With r2SCAN, we obtain for substitutional Ru on the Ta site (RuTa) in B-Ta2O5 (C2/c, monoclinic) a nearest-neighbour Ru–O distance, charge state -2 of 1.94 angstrom, a ruthenium displacement from the lattice site in the -2 charge state of 0.19 angstrom, a nearest-neighbour Ru–O distance, charge state -3 of 1.96 angstrom and a ruthenium displacement from the lattice site in the -3 charge state of 0.27 angstrom. Calculations on Ru on Pb's site in tetragonal PbTiO3 (P4mm) with HSE06 yield a nearest-neighbour Ru–O distance, charge state -1 of 2.06 angstrom, a ruthenium displacement from the lattice site in the -1 charge state of 1.69 angstrom, a nearest-neighbour Ru–O distance, charge state -2 of 2.04 angstrom and a ruthenium displacement from the lattice site in the -2 charge state of 1.57 angstrom. With DD-RSH-CAM, we obtain for substitutional Ru on the Nb site (RuNb) in ferroelectric LiNbO3 (R3c, rhombohedral) a nearest-neighbour Ru–O distance, charge state -3 of 2.07 angstrom and a ruthenium displacement from the lattice site in the -3 charge state of 0.20 angstrom. Calculations on the Ru interstitial (Ru(i)) in O2 Zr1 (P42/nmc, tetragonal) with DD-RSH-CAM (remark: this charge state isn't settled) yield a nearest-neighbour Ru–O distance, charge state +6 of 1.88 angstrom, a nearest-neighbour Ru–O distance, charge state +3 of 1.98 angstrom, a nearest-neighbour Ru–O distance, charge state +2 of 2.03 angstrom, a nearest-neighbour Ru–O distance, charge state +1 of 2.02 angstrom and a nearest-neighbour Ru–O distance, charge state 0 of 2.02 angstrom.